BaHfSe3 (Amm2); WC (remark: doubtful: it includes the strain energy of another functional's geometry); formation energy from the elements -1.69 eV/atom